| formula | symmetry | theory | result |
|---|---|---|---|
| CuS₂ | R3̄m, no. 166 | DFT (r2SCAN) | wavelength (dip in reflectance) 490 nm; reflectance (dip in reflectance) 14 % |
| AlGa₂Ta₂ | C2/c, no. 15 | DFT (r2SCAN) | states at Fermi level with spin-orbit coupling 0.41 per eV per atom |
| Hf₄C₃ | R3̄m, no. 166 | DFT (r2SCAN) | elastic constant (C11) 415 GPa; elastic constant (C12) 88.8 GPa; elastic constant (C13) 70.3 GPa; elastic constant (C33) 361 GPa; elastic constant (C44) 47.7 GPa; elastic constant (C14) 30.3 GPa |
| Mn₉Ti₂Sc | R3̄m, no. 166 | DFT (r2SCAN) | quadrupole coupling size (Ti) 11.2 MHz; highest NQR line (Ti) 2.40 MHz |
| Mg5AuIn2 | Pbam | DFT (r2SCAN) | interband ε2 (3 eV) 6.3; interband ε2 (5 eV) 1.7 |
| CoTb₆Te₂ | Pmc2₁, no. 26 | r2SCAN+rVV10 | sizes of spin moments without 4f moments (with spin-orbit coupling, Co) 0.51 μB |
| C₂HAg₂ClN₂S₂ | P2₁/c, no. 14 | r2SCAN+rVV10 | electron mass (along b) 3.6 m_e; electron mass (normal to the bc plane) 6.8 m_e |
| Ga₂Au₁₀Ca | Fmmm, no. 69 | DFT (r2SCAN) | field gradient Vzz (Ca) 2.22 ×10²¹ V/m²; field gradient's asymmetry (Ca) 0.19; quadrupole coupling size (Ca) 2.19 MHz; highest NQR line (Ca) 0.468 MHz; field gradient Vzz (Ga) 2.82 ×10²¹ V/m²; field gradient's asymmetry (Ga) 0.29 |
| RhCoY | Imma, no. 74 | DFT (r2SCAN) | net moment 0.59 μB per atom |
| SnSc₆As₂Te₃ | C2/m, no. 12 | DFT (r2SCAN) | volume 23.9 Å³ per atom |
| BaBiO₅As | C2/m, no. 12 | DFT (r2SCAN) | electrons per atom (filled shells, As 4s) 0.5; band centre from the valence band top (filled shells, As 4s) -7.90 eV; electrons per atom (filled shells, As 4p) 1.2; band centre from the valence band top (filled shells, As 4p) -4.34 eV; electrons per atom (filled shells, O 2p) 5.1; band centre from the valence band top (filled shells, O 2p) -1.98 eV |
| C11H12O3 | P21 | r2SCAN+rVV10 | electrons per atom (filled shells, C 2p) 2.7; band centre from the valence band top (filled shells, C 2p) -4.55 eV; electrons per atom (filled shells, H 1s) 0.7; band centre from the valence band top (filled shells, H 1s) -4.95 eV; electrons per atom (filled shells, O 2p) 4.5; band centre from the valence band top (filled shells, O 2p) -3.72 eV |
| CoCaBaF₆ | P3̄1c, no. 163 | hybrid DFT (HSE06) | sizes of the largest moments within atomic spheres (Co) 2.67 μB |
| AlAg₂Sc₆ | Immm, no. 71 | DFT (r2SCAN) | mean Bader basin volume (Sc) 16.4 Å³; mean Bader basin volume (Ag) 31.2 Å³; mean Bader basin volume (Al) 38.4 Å³ |
| RuCs₂I₂F₄ | C2/m, no. 12 | r2SCAN+rVV10 | effective density of valence states at 300 K 4.9e+19 per cm³; distance to the next valence band of its spin 0.91 eV; distance to the valence top of the other spin 0.45 eV |
| FeCuCa₂O₃Se | P4/nmm, no. 129 | DFT (r2SCAN) | field gradient Vzz (Se) 7.81 ×10²¹ V/m²; field gradient's asymmetry (Se) 0.00 |
| CuPdCoZr₂ | P2₁/m, no. 11 | DFT (r2SCAN) | states at the Fermi level per eV per atom of its element (Zr 4d) 0.91; states at the Fermi level per eV per atom of its element (Co 3d) 0.62; states at the Fermi level per eV per atom of its element (Pd 4d) 0.15; states at the Fermi level per eV per atom of its element (Cu 3d) 0.095 |
| LiN₃H₈ | C222₁, no. 20 | r2SCAN+rVV10 shifted to the HSE06 gap | onset of direct absorption at 1 per μm 4.50 eV; calculated onset above band gap 0.31 eV; onset of direct absorption at 10 per μm 6.10 eV; direct absorption at 589 nm 0.00 per μm; efficiency of an ideal solar cell 0.5 μm thick by direct absorption 0.0 % |
| RbLiLaBr5 | C2/c | r2SCAN+rVV10 | energy of formation -2.02 eV per atom |
| IrLa₄Te₃ | Cmmm, no. 65 | r2SCAN+rVV10 | bulk modulus 60 GPa |
| TiAg₂Te₃O₁₂ | C2/m, no. 12 | r2SCAN shifted to the HSE06 gap | refractive index at 589 nm (along b) 1.98; refractive index at 589 nm (at 50° from c) 1.98; refractive index at 589 nm (at 15° from a) 2.09 |
| YTlP₂S₆ | P2₁, no. 4 | DFT (r2SCAN) | bulk modulus 24 GPa |
| GdO₂H₂Br | P2₁/m, no. 11 | r2SCAN+rVV10 | nearest neighbours (O–H) 0.97 Å; nearest neighbours (Gd–O) 2.35 Å; nearest neighbours (H–Br) 2.57 Å |
| quadruple perovskite Sn₄Cu₃SrO₁₂ | - | DFT (r2SCAN) | other spins edge below the valence band top 0.46 eV; other spins edge above the conduction band bottom 0.06 eV |